Calculated properties

Formula	Symmetry	Functional	Result
Fe4Te3Se	C2, #5	r2SCAN+rVV10	Fe-site μ_spin magnitude (incl. SOC) 3.03 μB
CsNpSnSe3	P2_1/m, #11	r2SCAN+rVV10	Np-site μ_spin magnitude (incl. SOC) 3.58 μB; total spin magnetic moment with spin-orbit coupling 3.88 μB per formula unit
ZrTi6Sn4	R-3m	r2SCAN	Ti-site μ_spin magnitude (incl. SOC) 0.70 μB
FeNiPt2	P4/mmm, #123	r2SCAN	Fe-site μ_spin magnitude (incl. SOC) 3.28 μB; Ni-site μ_spin magnitude (incl. SOC) 0.92 μB; Pt-site μ_spin magnitude (incl. SOC) 0.38 μB; total spin magnetic moment with spin-orbit coupling 4.77 μB per formula unit
Ta5Co	C2/m, #12	r2SCAN	Co-site μ_spin magnitude (incl. SOC) 1.46 μB
Eu3Au	Pnma, #62	r2SCAN	Eu-site μ_spin magnitude (incl. SOC) 6.92 μB; total spin magnetic moment with spin-orbit coupling 22.70 μB per formula unit
MnPt7Si2	I4/mmm	r2SCAN	Mn-site μ_spin magnitude (incl. SOC) 4.16 μB
Ba3MnUS6	R-3c, #167	r2SCAN+rVV10	Mn-site μ_spin magnitude (incl. SOC) 4.28 μB; U-site μ_spin magnitude (incl. SOC) 1.70 μB
HfNi6Ga6	Immm, #71	r2SCAN	Ni-site μ_spin magnitude (incl. SOC) 0.21 μB; total spin magnetic moment with spin-orbit coupling 1.22 μB per formula unit
PuFeH4	Cmcm, #63	r2SCAN	Pu-site μ_spin magnitude (incl. SOC) 4.16 μB; Fe-site μ_spin magnitude (incl. SOC) 1.84 μB
Ca2NbWO6	P2_1/c, #14	r2SCAN+U	W-site μ_spin magnitude (incl. SOC) 1.35 μB
MgNi2IrO6	R3, #146	r2SCAN+U	Ni-site μ_spin magnitude (incl. SOC) 1.55 μB; Ir-site μ_spin magnitude (incl. SOC) 0.95 μB; total spin magnetic moment with spin-orbit coupling 1.15 μB per formula unit
PuMgRuRh	F-43m, #216	r2SCAN	Pu-site μ_spin magnitude (incl. SOC) 4.08 μB; Ru-site μ_spin magnitude (incl. SOC) 0.43 μB; Rh-site μ_spin magnitude (incl. SOC) 0.21 μB; total spin magnetic moment with spin-orbit coupling 3.94 μB per formula unit
Li2FeI4	P-42m, #111	r2SCAN+U+rVV10	Fe-site μ_spin magnitude (incl. SOC) 3.61 μB
Gd2SnAt2	P-3m1, #164	r2SCAN+rVV10	Gd-site μ_spin magnitude (incl. SOC) 7.07 μB
PaPuO6	I4/m	r2SCAN	Pu-site μ_spin magnitude (incl. SOC) 0.96 μB
HfFeRuSn	F-43m, #216	r2SCAN	Fe-site μ_spin magnitude (incl. SOC) 1.04 μB
Sc2CrIrO8	Cmmm, #65	r2SCAN	Cr-site μ_spin magnitude (incl. SOC) 1.21 μB; Ir-site μ_spin magnitude (incl. SOC) 0.58 μB
Y2In3NpTe6	C2/m	r2SCAN+rVV10	Np-site μ_spin magnitude (incl. SOC) 3.70 μB
CuNpF6	P-1, #2	r2SCAN+U	Cu-site μ_spin magnitude (incl. SOC) 0.78 μB; Np-site μ_spin magnitude (incl. SOC) 2.40 μB; total spin magnetic moment with spin-orbit coupling 1.88 μB per formula unit
KMnAuS2	Cmme, #67	r2SCAN+rVV10	Mn-site μ_spin magnitude (incl. SOC) 4.04 μB
HgCo(SCN)4	I-4, #82	r2SCAN	Co-site μ_spin magnitude (incl. SOC) 2.40 μB; total spin magnetic moment with spin-orbit coupling 3.00 μB per formula unit
Na3Ce2ThTe6	C2/m	r2SCAN+rVV10	Ce-site μ_spin magnitude (incl. SOC) 1.15 μB; total spin magnetic moment with spin-orbit coupling 2.63 μB per formula unit
NpSeBr	Pmmn	r2SCAN+rVV10	Np-site μ_spin magnitude (incl. SOC) 3.60 μB
Hf5VN6	C2/m, #12	r2SCAN	V-site μ_spin magnitude (incl. SOC) 1.77 μB
FeW2Cl10	C2/c, #15	r2SCAN+U+rVV10	Fe-site μ_spin magnitude (incl. SOC) 3.56 μB
TlBiVCl6	P-31c, #163	r2SCAN+U+rVV10	V-site μ_spin magnitude (incl. SOC) 2.49 μB
KGdCdTe3	Cmcm, #63	r2SCAN+rVV10	Gd-site μ_spin magnitude (incl. SOC) 7.00 μB
Li2CoSnO4	P2/m, #10	r2SCAN+U	Co-site μ_spin magnitude (incl. SOC) 2.60 μB
CsFeOsO6	P312	r2SCAN+U	Fe-site μ_spin magnitude (incl. SOC) 3.92 μB
Sc4V2Sn3C3	C2/c, #15	r2SCAN	V-site μ_spin magnitude (incl. SOC) 0.38 μB; total spin magnetic moment with spin-orbit coupling 0.83 μB per formula unit
CsTlAgBr6	C2, #5	r2SCAN+rVV10	Ag-site μ_spin magnitude (incl. SOC) 0.31 μB